DFT results

Q: What does r2SCAN+U+rVV10 give for RbHg2MnCl8 (P-1)?
A: The electron effective mass at 17° from the a axis is 3.1 mₑ and the electron effective mass at 16° from [01−1] is 9.6 mₑ.

Task: estimate the HSE06 hybrid DFT result for Ra2MnNpO6 (Fm-3m).
Answer: computed E_g (direct) 2.67 eV